First-principles data

| Formula | Space group | Theory | Polycrystalline shear modulus in the Voigt-Reuss-Hill approximation [GPa] | VRH Young's modulus [GPa] | Elastic stiffness c11 [GPa] | Elastic stiffness c12 [GPa] | Elastic stiffness c13 [GPa] |
|---|---|---|---|---|---|---|---|
| BaSrPCl | #160 | optB88-vdW | 20.03 | 50.38 | 66.19 | 20.67 | 24.23 |